Simulation summary

- AgMoO2(AsO4) [Pnma]: r²SCAN formation energy from the elements -1.46 eV per atom